First-principles data

Calculations on solid Ni(C12H28NP2SeTe)2 (C12H28NP2SeTe has SMILES CC(C)P(=[Se])(N=P([Te-])(C(C)C)C(C)C)C(C)C) (molecular crystal, sp. gr. P-1, Z(primitive) = 1) with rev-vdW-DF2 yield a mean r(Ni–Se) of 2.349 angstrom, a mean r(Ni–Te) of 2.496 angstrom, a nearest H–H distance between neighbouring molecules of 2.13 angstrom, a minimum intermolecular C–H distance of 2.85 angstrom and a minimum intermolecular Te–H distance of 3.10 angstrom.